## B20 nickel monosilicide, (001) surface, 4.5 Å film
r²SCAN+rVV10 results
vacuum work function: 4.85 eV
experimental value: NiSi (Pnma): work function = 4.82 eV

## NiPtSi2 (space group Pmn21), (100) surface, 5.3 Å film
r²SCAN results
vacuum work function: 4.76 eV